First-principles data

DFT-r2SCAN predicts that TiAu3 [Pmmn] has a volume of 17 Å³ per atom. DFT-r2SCAN predicts that the (012) surface of Hf2CoAs [P21/m] has a surface energy of 1.6 J/m^2. the study of a defect in DD-RSH-CAM (on r2SCAN+rVV10's structures) gives a phosphorus interstitial defect in Sb16Se21S3 [P-1] a donor ionisation energy EC − ED calculated with DD-RSH-CAM of 0.55 eV and a DD-RSH-CAM acceptor ionisation energy of the defect, measured from the valence band edge of 0.88 eV. DFT-HSE06 gives GeSiSe3 [P21/c] a calculated E_gap of 2.2 eV.